orthorhombic TaSiC2 in Pmm2 / rev-vdW-DF2 / volume 11.7 A^3/atom